DFT results

Q: What does ωB97M-V/SMD//B3LYP-D4 give for the first activated complex formed as HF splits the indium–arsenic bond of In(OH)₂(H₂O)-AsH₂ (a cluster mimicking InAs) in aqueous solution (1 further explicit water, etchant at 1 mol/L, a path on which the metal first binds the new group; at this point: In-F forms and H transfer)?
A: The In–As(leaving group) Wiberg bond index is 1, the IAO charge on the central In atom is 1.32 e, the IAO atomic charge on the departing As atom is -0.10 e and the Wiberg index for the partially formed In-F bond is 0.11.